Computed values

1. CaO (F-43m), no spin: r²SCAN density 2.64 g/cm³, cohesive energy 5.43 eV/atom [experiment: CaO (Fm-3m): density = 3.32 g/cm³ (293 K, approximate), cohesive energy = 1062 kJ/mol (standard enthalpy of atomisation)]
2. Pt6Ni4LaSr (P6/mmm, #191), double counting: fixed, kelvin: 600: PBEsol+DMFT at 600 K with a fixed double counting magnetic ions' share of the states at the poorer edge of the gap by DMFT, taken as 0 if there is no gap or a wide band sets it 0.0 %
3. Li2AgBi (Cmcm): r²SCAN density 6.30 g/cm³, energy above competing phases 48 meV/atom, cohesive energy 2.45 eV/atom
4. LaRuSi (P4/nmm): GGA-PBE energy of formation -0.8 eV per atom